B3LYP-D4/C-PCM with 12 explicit outer waters predicts that aqueous [Sr(C2HO4)(H2O)6]⁺ (dodecahedral, singlet, ligand bound by 2 carboxyl O, protonated at carboxyl O; ligand, in any protonation state: oxalate) has a mean strontium–carboxyl oxygen bond length of 2.643 angstrom, a mean Sr–O(water) bond distance of 2.647 angstrom, a number of H-bonds donated to outer-shell waters of 11 and a number of hydrogen bonds accepted from outer-sphere water molecules of 5.